Task: estimate the HSE06 on r²SCAN geometries result for an In atom (bonded to 6 O; 3.77 Å from the defect) at interstitial H (charge +1; as a hydroxyl; nearest metals Ga at 2.4 Å, Ga at 2.7 Å, Ga at 2.7 Å, Ga at 3.4 Å and In at 3.5 Å) in a-InGaZnO (In:Ga:Zn = 2:3:1) (remark: such values missed their lab check, which had only other elements; a learned potential made the glass).
Answer: C_Q(¹¹⁵In) -317 MHz

Q: What does r²SCAN+rVV10 give for the band of the bend of SiH bonded to three Si (2 modes per cell) at the reacting site after the step Ge2H6(g) → Ge2H5* + H* (at two bonded surface atoms (bare Si and bare Si)) on otherwise H-covered Si(110) (1.3 nm² cell) (remark: not checked against measurements; the product may have lower forms)?
A: The out-of-plane IR intensity per cell is 34 km/mol.

Task: estimate the r²SCAN on HSE06 geometries result for C on B's site next to N on B's site in h-BN in P63/mmc (at the measured lattice, charge 0, spin 1/2, about C1 symmetry, nucleus: B with 3 N at 1.43 to 1.44 Å, 2.42 Å from the atom with the most spin, the higher in isotropic coupling's size of 2 such).
Answer: nuclear quadrupole coupling constant of ¹¹B 3.64 MHz and Voronoi atomic spin population ρ 0.018 electrons

Task: estimate the optB88-vdW//rev-vdW-DF2 result for Br transfer from adsorbed MoO2Br to the Mo/Si-terminated tetragonal MoSi2(110) surface to give MoO2* and Br* (remark: this method puts whole depositions too far uphill).
Answer: ΔrE for separately adsorbed species 0.06 eV

Q: What does r²SCAN+rVV10//rev-vdW-DF2 give for the reaction MoO2(acac)2* → MoO2(CH3C(O)CC(CH3)O)(acac)* + H* on Mo(110) precovered with 24.0 B per nm² (1.75 nm² cell, acac: acetylacetonate) (remark: the same calculation in rev-vdW-DF2 missed its lab check on clean surfaces' barriers; the barrier may be too high, as the path starts above the reactants' lowest state; the search may have missed a lower arrangement of the layer)?
A: The apparent activation energy relative to the gas-phase reactant is -1.22 eV.

Task: estimate the rev-vdW-DF2 result for the reaction Sc(Me-amd)3(g) + 13/2 Si2Cl6(g) → ScSi(s) + 12 SiCl2(g) + 3 C2H2(g) + 6 HCN(g) + 15 HCl(g) (Me-amd: N,N'-dimethylacetamidinate) (remark: this method missed its lab check, putting depositions too far uphill).
Answer: E_elec(products) − E_elec(reactants) 49.36 eV, ΔrG at 200 °C, pi = 1 bar for every gas 25.17 eV, ΔrG at 300 °C, pi = 1 bar for every gas 20.78 eV and ΔrG at 400 °C, pi = 1 bar for every gas 16.41 eV

Q: What does r2SCAN meta-GGA give for an O atom (bonded to 1 In and 3 Zn; 3.08 Å from the defect) at an O vacancy (charge +2; the missing O was bonded to 4 Zn; nearest metals Zn at 2.0 Å, Zn at 2.4 Å, Zn at 2.8 Å, Zn at 2.8 Å and Zn at 3.1 Å) in amorphous oxide of In and Zn in the atomic ratio 1:2 (remark: not checked against measurements; a learned potential made the glass; includes a lasting rearrangement of the glass; without the cell's charged background, about 0.2 eV higher per unit of positive charge; with the core hole its sign may differ)?
A: The ΔEB(O 1s, initial state) with respect to the pristine-film O average is 0.86 eV and the ΔEB(O 1s, initial state) with respect to the same site in the defect-free cell is 0.59 eV.

Task: estimate the PBEsol ΔSCF on r²SCAN+rVV10 geometries result for a C atom (bonded to 2 H, C and S) of intact adsorbed EtSH on bare anatase TiO2(101) (coverage 0.86 per nm²) (remark: not checked against measurements).
Answer: core-level binding-energy shift of C 1s with respect to C bonded to 2 H, C and S in EtSH vapor -0.59 eV

Q: What does ωB97X-D3(BJ) give for the transition state of the gas-phase reaction MoH2Cp2 + Si(NH2)(OSiH3)3 → MoH2(NH2)Cp + Si(OSiH3)3(cyclo[CHCHCHCHCH]) (singlet path; second reactant: a molecular model of an amino group on oxide; surface modeled: silicon oxynitride) (remark: another of the model's groups binds in the highest saddle, which may lie too low)?
A: The r_Si–C (forming bond) is 2.03 Å and the MBO of the forming Si–C bond is 0.83.

Task: estimate the optB88-vdW//rev-vdW-DF2 result for the reaction CuI* + H* → Cu* + HI* on Al/Cu-terminated θ-CuAl2(101) (remark: the same calculation in rev-vdW-DF2 missed its lab check; only an estimate, as no saddle converged).
Answer: activation barrier with respect to the separately adsorbed reactants 1.67 eV

Task: estimate the HSE06 hybrid DFT result for an Al-on-Mg substitution next to a N-on-O substitution in B1 MgO (in its lowest form at each charge) (remark: the pair may not be bound; not checked against measurements).
Answer: double donor level (2+/+) above Ev 0.54 eV, pressure coefficient of the (+2/+1) transition level relative to the valence band maximum -22 meV/GPa and pressure coefficient of the (+2/+1) transition level relative to the conduction band, as depth below the CBM 86 meV/GPa

Task: estimate the r2SCAN meta-GGA result for an O atom (bonded to 2 In and 1 Zn; 3.19 Å from the defect) at two interstitial H from a split H2 (charge 0; as one H on metal and a hydroxyl; the metals nearest to either H are Zn at 1.7 Å, Zn at 1.8 Å, In at 2.7 Å, Zn at 2.7 Å and Zn at 2.7 Å) in a-InGaZnO (In:Ga:Zn = 5:1:6) (remark: not checked against measurements; a learned potential made the glass; with the core hole its sign may differ).
Answer: ΔEB(O 1s, initial state) with respect to the pristine-film O average -0.20 eV and ΔEB(O 1s, initial state) with respect to the same site in the defect-free cell 0.10 eV

Task: estimate the r²SCAN on HSE06 geometries result for S on O's site next to S on O's site in monoclinic HfO2 in P21/c (charge +1, spin 1/2, on the O site with 3 Hf at a mean 2.08 Å and the O site with 3 Hf at a mean 2.08 Å, about C1 symmetry, nucleus: O with 4 Hf at 2.08 to 2.27 Å, 6.97 Å from the atom with the most spin) (remark: this charge is never the stable one).
Answer: ¹⁷O nuclear quadrupole coupling e²Qq/h 0.84 MHz and Voronoi atomic spin population ρ 0.011 electrons

Q: What does r²SCAN ΔSCF give for an Y-on-Zr substitution next to an O vacancy in monoclinic ZrO2 in No. 14 (charge -1, on the O site with 3 Zr at 2.05 to 2.16 Å, atom: O with 2 Zr at 2.00 to 2.11 Å and 1 Y at 2.16 Å, 2.2 Å from the defect) (remark: such values missed their lab check)?
A: The O 1s XPS chemical shift vs. the equivalent site in the defect-free crystal is -0.37 eV, the O 1s core-level shift with respect to the site-averaged pristine bulk value is -0.60 eV, the initial-state contribution to the O 1s core-level shift relative to the same site in the perfect crystal is -0.41 eV and the final-state contribution to the O 1s core-level shift relative to the same site in the perfect crystal is 0.04 eV.

Task: estimate the r²SCAN+rVV10 result for a C atom (bonded to F, and to 3 Ru of the surface) of intact adsorbed CF on Ru(0001)-(1×1)-H with H in all fcc hollows (coverage 0.99 per nm²) (remark: at best metastable, as a reacted form is lower; a bond of the surface opens).
Answer: C–F bond length 1.32 Å, closest C–Ru contact distance to the surface 2.00 Å, longest C–Ru bond length to the surface 2.01 Å and vertical position with respect to the top non-H surface atom prior to adsorption 1.4 Å

Task: estimate the rev-vdW-DF2//r²SCAN+rVV10 result for BF3 adsorbed on bare wurtzite ZnO(10-10) (coverage 0.75 per nm², intact) (remark: not checked against measurements).
Answer: energy of adsorption, negative when adsorption is favorable -1.57 eV

Q: What does PBE0-D3(BJ)/SMD//B3LYP-D4 give for the breaking of the Si-O bond in a cluster model of SiO2, Si(OH)3-OSiH3, on reaction with H3PO4 in the aqueous phase (1 further explicit water, etchant at 1 mol/L, associative path) (remark: this method missed its lab check)?
A: The ΔG of the product complex vs. separated reactants (25 °C) is 22.5 kJ/mol.

Q: What does r2SCAN meta-GGA give for a Cl-on-Se substitution next to a H interstitial in cubic ZnSe (charge 0, C2v symmetry, local vibrational mode: the 2nd highest of 4, a bend or wag of H across its bonds to Zn and Zn)?
A: The deuterium isotopic shift Δν in the harmonic approximation (D substituted for the defect H) is -224.8 1/cm, the ν(H)/ν(D) (harmonic, H → D at the defect) is 1.393 and the harmonic wave-number shift on replacing ³⁵Cl by ³⁷Cl at the defect's Cl is -0.5 1/cm.

Q: What does r²SCAN+rVV10 give for HfS2 in P-3m1 (1T polytype, in tension along [10-10], other stresses relaxed) (remark: past the first instability in r2SCAN+rVV10)?
A: The effective elastic modulus of the slowest sound wave at tensile strain ε = 15% is 6.2 GPa, the effective elastic modulus of the slowest sound wave at tensile strain ε = 17.5% is 5.8 GPa and the effective elastic modulus of the slowest sound wave at tensile strain ε = 20% is 4.6 GPa.

Q: What does G0W0@ωB97X-D3(BJ)//ωB97X-D3(BJ) give for gaseous ZnEt(NEtMe) (name: ethyl(ethylmethylamido)zinc) (remark: not checked against measurements)?
A: The binding energy of occupied level 8, counted from the highest, with levels of like energy grouped is 13.3 eV, the binding energy of occupied level 9, counted from the highest, with levels of like energy grouped is 14.2 eV, the binding energy of occupied level 10, counted from the highest, with levels of like energy grouped is 14.3 eV, the binding energy of occupied level 11, counted from the highest, with levels of like energy grouped is 14.8 eV, the binding energy of occupied level 12, counted from the highest, with levels of like energy grouped is 14.8 eV and the binding energy of occupied level 13, counted from the highest, with levels of like energy grouped is 15.2 eV.

Q: What does r²SCAN+rVV10//rev-vdW-DF2 give for SiH2I2 adsorbed on (100)-oriented, Co/Si-terminated CoSi after prior adsorption of 4.3 PF3 per nm² (1.17 nm² cell) (remark: the same calculation in rev-vdW-DF2 missed its lab check on clean surfaces; an adsorbate has partly split; an adsorbed state may be short-lived; it may split as it lands; the slab's lower magnetic state isn't used; it binds differently on the clean surface)?
A: The E_ads − E_ads(clean surface), positive if weaker is 1.68 eV.

Task: estimate the r²SCAN+rVV10 result for the reaction O-Al(NMe2)2* + NH3 → O-Al(NH2)(NMe2)* + HNMe2 (co-reactant's ligand exchange; following O-H* + Al(NMe2)3 → O-Al(NMe2)2* + HNMe2; the grafted Al is bonded to one O and one OH of the surface) on α-cristobalite SiO2(101) at a hydroxyl coverage of 4.9 nm⁻² (one OH per silanol Si) (1.63 nm² cell).
Answer: zero-point energy correction to the reaction energy (separated reactants to separated products) 0.11 eV

Q: What does r2SCAN meta-GGA give for an O atom (bonded to 4 In; to 3 In without the defect; 2.89 Å from the defect) at interstitial H (charge -1; as H on metal; nearest metals Zn at 1.8 Å, In at 2.0 Å, In at 3.3 Å, In at 3.3 Å and In at 3.4 Å) in amorphous oxide of In and Zn in the atomic ratio 5:1 (remark: not checked against measurements; a learned potential made the glass; usually not the lowest form at this charge; without the cell's charged background, about 0.2 eV higher per unit of positive charge; with the core hole its sign may differ)?
A: The ΔEB(O 1s, initial state) with respect to the pristine-film O average is 0.04 eV and the ΔEB(O 1s, initial state) with respect to the same site in the defect-free cell is -0.10 eV.

Task: estimate the r2SCAN meta-GGA result for a V_Ga + 3H complex near the amorphous SiO2/amorphous InGaZnO4 interface (2.6 Å into the amorphous InGaZnO4 from interface 1) (remark: one site in one model; the defect moves or rebonds away from this site; includes a wider rearrangement of the stack; not checked against measurements).
Answer: Eb relative to 3 free H atoms (positive if bound), at fixed charge q = +2 13.74 eV and −ΔE for the capture of 3 free H atoms, EF at the VBM of a-InGaZnO4 13.74 eV